r2SCAN run on Hf₂S in No. 164 finished: EFG Vzz (Hf) = -1.04 ×10²¹ V/m², η of the EFG at Hf = 0.00, magnitude of the Hf quadrupole coupling constant = 84.5 MHz, frequency of the uppermost Hf NQR line = 18.1 MHz, EFG Vzz (S) = 0.54 ×10²¹ V/m², η of the EFG at S = 0.00
r2SCAN run on Y₃Rh₄Sn₄ in No. 71 finished: average Bader volume per Y atom = 16.2 Å3, average Bader volume per Rh atom = 23.2 Å3, average Bader volume per Sn atom = 23.8 Å3